As measured, Ca2FeAlAsO3 (P4/nmm) has a band gap of 0 eV (42622 type, a metal, no gap). Calculations on Ca2FeAlAsO3 in P4/nmm with HSE06 yield a calculated energy gap of 0.0 eV.